Computed values

r²SCAN gives Si: silicon with 2 C and 1 O added, and 1 Si removed, structure c982c6 an energy relative to the initial configuration of -0.80 eV.